First-principles data

## non-crystalline InGaZnO₄ formed by cooling at 270 kelvin per picosecond, 24 Ga atoms, pristine structure from quench run 8
LAK on r2SCAN geometries results
remark: such values missed their lab check; a learned potential made the glass
absolute gallium-71 quadrupolar coupling C_Q averaged over all gallium atoms: 16.8 MHz
mean abs(C_Q) of ⁷¹Ga (17 sites, Ga–O CN = 4): 16.7 MHz
mean abs(C_Q) of ⁷¹Ga (6 sites, Ga–O CN = 5): 18.9 MHz